DFT results

Crystal, Space group, System, Theory, Remark, Result
ZrTiSnS6, P3m1, +2% [11-20] uniaxial strain, rVV10, "doubtful: the cells may differ in a second way, such as a distortion that only some of them made, so their differences needn't come from the stated change", theoretical minimum vertical band gap 0.453 eV
Ti3S5Se, Cm, -, HSE, doubtful, theoretical minimum vertical band gap 0.560 eV
CuScTe2, I-42d, -, HISS, -, theoretical minimum vertical band gap 2.321 eV
Cu2Al2SeSTe2, C2, -, HSE, -, theoretical minimum vertical band gap 1.868 eV; directionally averaged hole effective mass (harmonic mean) 0.370 mₑ